DFT results

MnPd6Au2 in No. 2 by DFT-r2SCAN -> bulk resistivity times mean free path along the axis where the product is largest 15.7 ×10⁻¹⁶ Ω m²
Ba2SrAg2 in P4/mbm by DFT-r2SCAN -> bulk resistivity times mean free path along the axis where the product is largest 37.0 ×10⁻¹⁶ Ω m²
MgHf2Zr6 in No. 187 by DFT-r2SCAN -> bulk resistivity times mean free path along the axis where the product is largest 41.4 ×10⁻¹⁶ Ω m²
La2Pd2AsP in No. 187 by DFT-r2SCAN -> bulk resistivity times mean free path along the axis where the product is largest 264 ×10⁻¹⁶ Ω m²